First-principles data

| Crystal | Symmetry | System | Theory | Result |
|---|---|---|---|---|
| triclinic Ba12O36Sr5U6Zn | P-1 | NSP calculation | HSE06 | volumetric mass density 6.80 g/cm3 |
| monoclinic Ca4GeSn | P21/m | - | r2SCAN | volumetric mass density 3.25 g/cm3; E_hull (compound itself excluded from the hull) 7 meV per atom; atomization energy per atom 3.32 eV/atom |
| tetragonal Cu3O6Sr2Y | P4/mmm | - | r2SCAN | atomic volume 13.7 Å³ per atom |
| Cd4SeS3 | Pmn21 | (010) surface | r2SCAN+rVV10 | ionization potential 6.09 eV |